| Formula | Symmetry | System | Method | Remark | E_vac − E_VBM [eV] | measured |
|---|---|---|---|---|---|---|
| rhombohedral ordered CdS0.5Se0.5(11-20) | No. 166 | slab thickness = 7.9 Å | GGA-PBEsol | - | 5.26 | - |
| Sc2InN3 | I4/mmm | (110) surface, 6.7 Å film | DFT-LDA | - | 4.36 | - |
| monoclinic InAl2AsBi2(010) | No. 8 | slab thickness = 4.5 Å | r²SCAN | - | 4.99 | - |
| tetragonal ZrO2(100) | - | slab thickness = 5.4 Å | PW91 | - | 4.60 | - |
| stishovite (SiO2) | No. 136 | (100) surface plane, slab thickness = 10.5 Å | GGA-PBEsol | - | 8.59 | SiO2 (amorphous): ionisation energy 9.4 eV |
| monoclinic Sn3Ge3SeS2Te3(010) | No. 8 | slab thickness = 12.4 Å | GGA-PBEsol | - | 4.72 | - |
| monoclinic CaV2O6(110) | No. 12 | slab thickness = 3.5 Å | GGA-PBE | - | 7.03 | - |
| wurtzite CdTe | P63mc | (11-20) surface, 4.7 Å film | HSE06@PBE | - | 6.04 | CdTe (F-43m): ionisation energy 5.7 eV |
| MoSe2 | - | P substituting for Se in a sheet, 4.17% P | HSE03 | - | 5.58 | - |
| baddeleyite-type HfO2(010) | - | slab thickness = 10.4 Å | HSE | doubtful: the cell's symmetry or starting geometry may have kept it from a lower structure | 4.68 | - |
| W4SeS7 | R3m | sheet, 1 layer | PBE+D3(BJ) | doubtful | 5.70 | - |
| monoclinic ordered Hf0.5Ti0.5S2(010) | No. 7 | slab thickness = 18.6 Å | r²SCAN | - | 6.25 | - |
| YScN2 | P4/mmm | (110) surface, 16.6 Å film | GGA-PBE | - | 3.22 | - |
| orthorhombic Ge(001) | No. 63 | 6.6 Å thick hydrogen-passivated film | GGA-PBEsol | - | 4.32 | - |
| monoclinic YNbO4(100) | No. 4 | slab thickness = 10.2 Å | HSE06@PBE | - | 7.98 | - |
| AlYO3 | P3m1 | (11-20) surface, 8.3 Å film | GGA-PBE | - | 4.16 | - |